Calculated properties

compound & case & method & remark & result \\
\hline
O vacancy near the SiO2/polar-GaN interfaces & 6.1 Å into the amorphous SiO2 from interface 1, the Ga face, (0001), of GaN against SiO2, total charge 0, reaction: Si-Si + a free H atom → Si• + H-Si, or a bridge of H & RPBE & one path at one site in one model; the start was held apart, and is no minimum; not checked against measurements & energy of the initial state relative to the neutral site alone and an isolated H atom 0.19 eV \\
model 4 of an O vacancy near the interface of SiO2 on polar 4H-SiC faces & 5.1 Å into the amorphous SiO2 from interface 1, the Si face, (0001), of 4H-SiC against SiO2, total charge 0, reaction: Si-Si + a free H atom → Si• + H-Si, or a bridge of H & HSE06 & one path at one site in one model; not checked against measurements & energy of the initial state relative to the neutral site alone and an isolated H atom 0.08 eV; TS energy vs. the neutral site alone plus a free H atom 0.13 eV; E_FS relative to neutral site + free H atom -2.26 eV \\
near-interface oxygen vacancy in a-HfO2/a-SiO2, structural model 2 & 5.3 Å into the amorphous SiO2 from interface 1, total charge 0, reaction: Si-Si + a free H atom → Si• + H-Si, or a bridge of H & LC-ωPBE & one path at one site in one model; not checked against measurements & energy of the initial state relative to the neutral site alone and an isolated H atom 0.08 eV; TS energy vs. the neutral site alone plus a free H atom 0.22 eV; E_FS relative to neutral site + free H atom -1.62 eV \\